copper gallium aluminum oxide Cu₂GaAlO₄ (space group P3̄m1)
functional: SevenNet-l3i5 (machine-learned potential)
frequency of the lowest Γ-point optical mode (negative values denote imaginary frequencies): 61.02 cm-1

YAlO3 (space group R-3c), at 2.5 GPa
functional: PET-MAD-S 1.6 (machine-learned potential)
frequency of the lowest Γ-point optical mode (negative values denote imaginary frequencies): 43.35 cm-1

barium strontium titanium oxide BaSrTiO₄ (space group I4mm)
functional: PBEsol
frequency of the lowest Γ-point optical mode (negative values denote imaginary frequencies): 72.81 cm-1
one-third of the trace of the high-frequency dielectric tensor: 5.174
static refractive index n(0) averaged over directions: 2.275
birefringence Δn (ne − no): -0.069

hafnium tin oxide Hf₃SnO₈ (space group Cmmm)
functional: SevenNet-l3i5 (machine-learned potential)
frequency of the lowest Γ-point optical mode (negative values denote imaginary frequencies): -244.1 cm-1

TiO₂ (titania) (space group P4₂/nmc)
functional: CHGNet 0.3.0 (machine-learned potential)
frequency of the lowest Γ-point optical mode (negative values denote imaginary frequencies): 134.1 cm-1

Rb₅PI₂ (space group P4/mmm)
functional: PET-MAD-S 1.6 (machine-learned potential)
remark: doubtful: it relaxed to a cell whose proportions differ from the given one's by over 8%
frequency of the lowest Γ-point optical mode (negative values denote imaginary frequencies): -43.87 cm-1

Au-Ag-Sn-In compound AuAgSn₂In₂ (space group P6̄m2)
functional: PET-OMat-S (machine-learned potential)
frequency of the lowest Γ-point optical mode (negative values denote imaginary frequencies): -41.13 cm-1

SrPbZr2O6 (space group Pmm2)
functional: MACE-MPA-0 (machine-learned potential)
frequency of the lowest Γ-point optical mode (negative values denote imaginary frequencies): 50.23 cm-1

LaLuO3 (space group P3m1), -1.6% biaxial strain in the (0001) plane
functional: SevenNet-0 (machine-learned potential)
frequency of the lowest Γ-point optical mode (negative values denote imaginary frequencies): 89.84 cm-1

InAlAsSb (space group P3m1), +1% uniaxial deformation along [112̄0], cell otherwise fixed
functional: PET-OMat-S+D3(BJ) (machine-learned potential)
frequency of the lowest Γ-point optical mode (negative values denote imaginary frequencies): 35.87 cm-1

Co-Cu-Al compound CoCuAl₃ (space group I4mm)
functional: PET-OMat-S (machine-learned potential)
frequency of the lowest Γ-point optical mode (negative values denote imaginary frequencies): 97.19 cm-1

magnesium zinc oxide Mg₃ZnO₄ (space group Pm3̄m), +2% biaxial strain parallel to (001), zero out-of-plane strain
functional: PET-OMat-S (machine-learned potential)
frequency of the lowest Γ-point optical mode (negative values denote imaginary frequencies): 161.0 cm-1